Sn2O3 (P21/c), neutral O vacancy, O-rich by DFT-HSE06 → E_f 4.14 eV
Mn-Fe-Al compound MnFe4Al3 (P4/mmm), neutral manganese vacancy, in the manganese-rich limit by DFT-r2SCAN → E_f 1.50 eV